DFT results

Compound  Symmetry  Case  Method  Distance between the B-As neighbours that the load stretches most (at 27.5% tensile strain) [Å]
cubic BAs  #216  under uniaxial tension along [210], all other stress components relaxed  r2SCAN meta-GGA  2.397